Simulation summary

Sn in a void of the film (site 1, with 2 Ti and 6 Si as neighbours) at a contact of amorphous Ti0.50Si0.50 on Si, sample 8 / r2SCAN (VASP, relaxed, spin orbit: False) / segregation energy relative to the bulk: -0.415 eV / change in n-type Schottky barrier height: -0.0212 eV / extra volume due to the impurity atom: 11.6 Å3
Ge hopping along Si⁰-C(for Si¹⁺)-NH(for O) at a Si(110)/SiO2 interface, model A (entry 46: Si-Si 2.36 Å, Si-O-Si 146°) at +1.4% strain / HSE06 / hop reaction energy (E_FS − E_IS): -1.32 eV / migration barrier height ΔE_m: 1.42 eV